{"formula": "AlAsO3", "sg": "P6322", "xc": "r2SCAN+rVV10", "net magnetization [μB per atom]": 0.0}
{"formula": "triclinic BaMg₃SiN₄", "sg": "P1̄", "xc": "DFT-r2SCAN", "net magnetization [μB per atom]": 0.0}
{"formula": "trigonal BeCrO₃H", "sg": "P3̄m1", "xc": "r2SCAN+rVV10", "net magnetization [μB per atom]": 0.0}
{"formula": "monoclinic Lu₄B₂O₉", "sg": "P2₁/c", "xc": "PBE0", "net magnetization [μB per atom]": 0.0}
{"formula": "orthorhombic LiMnO₂", "xc": "r2SCANh", "net magnetization [μB per atom]": 0.0}
{"formula": "orthorhombic K₂AuOI", "sg": "Pmma", "xc": "DFT-r2SCAN", "net magnetization [μB per atom]": 0.0}
{"formula": "PtAuZn2", "sg": "I4/mmm", "xc": "DFT-PBE", "net magnetization [μB per atom]": 0.0}
{"formula": "cubic barium palladium germanide (BaPdGe)", "sg": "P2₁3", "xc": "DFT-PBE", "net magnetization [μB per atom]": 0.0}
{"formula": "TmNiIn", "sg": "P-62m", "xc": "DFT-r2SCAN", "remark": "4f moments left out", "net magnetization [μB per atom]": 0.0}
{"formula": "Bi2MoO5Br2", "sg": "Amm2", "xc": "r2SCAN+rVV10", "net magnetization [μB per atom]": 0.0}
{"formula": "rhombohedral lithium silver tin fluoride (LiAgSnF₆)", "sg": "R3", "xc": "DFT-r2SCAN", "net magnetization [μB per atom]": 0.0}
{"formula": "monoclinic CsGeICl₂", "sg": "Cm", "xc": "DFT-HSE06", "net magnetization [μB per atom]": 0.0}
{"formula": "tetragonal potassium cobalt oxide (K₃CoO₂)", "sg": "P4₂/mnm", "xc": "r2SCAN+U", "net magnetization [μB per atom]": 0.0}
{"formula": "tetragonal cerium beryllium boride (CeBeB₅)", "sg": "I4/mmm", "xc": "DFT-r2SCAN", "net magnetization [μB per atom]": 0.0}
{"formula": "tetragonal bismuth copper molybdenum oxide (BiCuMo₂O₈)", "sg": "I4̄", "xc": "DFT-r2SCAN", "net magnetization [μB per atom]": 0.0}
{"formula": "tetragonal potassium yttrium oxide (K₅YO₄)", "sg": "I4̄2m", "xc": "DFT-r2SCAN", "net magnetization [μB per atom]": 0.0}
{"formula": "cubic U-Ga compound U₄Ga₁₃", "sg": "Im3̄m", "xc": "DFT-PBE", "net magnetization [μB per atom]": 0.0}
{"formula": "monoclinic potassium nickel fluoride (KNiF₄)", "sg": "P2₁/c", "xc": "r2SCAN+rVV10", "net magnetization [μB per atom]": 0.2}
{"formula": "Tb2PdTl", "sg": "Fm-3m", "xc": "DFT-PBE", "remark": "4f moments left out", "net magnetization [μB per atom]": 0.0}
{"formula": "tetragonal Cs₃(N₃)Se", "sg": "P4̄2₁m", "xc": "DFT-r2SCAN", "net magnetization [μB per atom]": 0.0}
{"formula": "Rb2TlInSe4", "sg": "I-42m", "xc": "r2SCAN+rVV10", "net magnetization [μB per atom]": 0.0}
{"formula": "orthorhombic silver fluoride (AgF₂)", "sg": "Cmce", "xc": "r2SCAN+rVV10", "net magnetization [μB per atom]": 0.0}
{"formula": "tetragonal Ta-Co-Ni compound Ta₄CoNi", "sg": "I422", "xc": "DFT-r2SCAN", "net magnetization [μB per atom]": 0.0}
{"formula": "cubic GaTa₄Te₄S₄", "sg": "F4̄3m", "xc": "DFT-PBE", "net magnetization [μB per atom]": 0.0}
{"formula": "hexagonal Np-Pd-Sn compound NpPdSn", "sg": "P6̄2m", "xc": "DFT-PBE", "net magnetization [μB per atom]": 1.4}
{"formula": "tetragonal GeH₄", "sg": "P4₂/mcm", "xc": "r2SCAN+rVV10", "net magnetization [μB per atom]": 0.0}
{"formula": "rhombohedral ordered MnSe₀.₄S₀.₆", "sg": "R3m", "xc": "r2SCAN+rVV10", "net magnetization [μB per atom]": 0.0}
{"formula": "tetragonal strontium platinum silicide (SrPtSi₃)", "sg": "I4mm", "xc": "DFT-r2SCAN", "net magnetization [μB per atom]": 0.0}
{"formula": "tetragonal sodium copper oxide (NaCuO)", "sg": "I4/mmm", "xc": "r2SCAN+rVV10", "net magnetization [μB per atom]": 0.0}
{"formula": "chalcopyrite MgSiAs2", "sg": "I-42d", "xc": "HSEsol", "net magnetization [μB per atom]": 0.0}
{"formula": "triclinic Li₃Ni₈Si₄O₂₀", "sg": "P1̄", "xc": "r2SCAN+U", "remark": "the magnetic order is undecided", "net magnetization [μB per atom]": 0.3}
{"formula": "hexagonal yttrium palladium silicide (YPdSi)", "sg": "P6̄m2", "xc": "DFT-r2SCAN", "net magnetization [μB per atom]": 0.0}